Calculated properties

[PET-OMAD-S (machine-learned potential)] Cd1 Pb2 Sn1 Te4 [R3m, #160], R3m order with 20% unlike pairs: energy relative to the R-3m order = -1.338 meV/atom
[N12] Ca1 N2 Zr1 [Imma, #74] (remark: doubtful: it includes the strain energy of another functional's geometry): energy relative to the R-3m order = 126.4 meV/atom